{"formula": "In7Sb3Te6", "sg": "C2", "xc": "HSE", "theoretical bandgap energy [eV]": 1.0}
{"formula": "vanadium dioxyfluoride (VO2F)", "sg": "Pnma", "xc": "HSE", "theoretical bandgap energy [eV]": 4.1}